Simulation summary

Zn3Cu4Ni in Immm was studied in r2SCAN, where its average Bader volume per Ni atom equals 12.5 Å3, its average Bader volume per Cu atom equals 12.0 Å3 and its average Bader volume per Zn atom equals 11.7 Å3.

Within r2SCAN, TaLa2O4Cl3 in Pmmn is found to have an average Bader volume per La atom of 19.3 Å3, an average Bader volume per Ta atom of 10.2 Å3, an average Bader volume per O atom of 13.9 Å3 and an average Bader volume per Cl atom of 27.4 Å3.

Within r2SCAN+rVV10, AuTlBr2 in C2/m is found to have an average Bader volume per Tl atom of 29.6 Å3, an average Bader volume per Au atom of 27.4 Å3 and an average Bader volume per Br atom of 31.1 Å3.

Within r2SCAN, Ca2Pd7GaP3 in I-4m2 is found to have an average Bader volume per Ca atom of 12.8 Å3, an average Bader volume per Pd atom of 18.2 Å3, an average Bader volume per Ga atom of 12.8 Å3 and an average Bader volume per P atom of 17.4 Å3.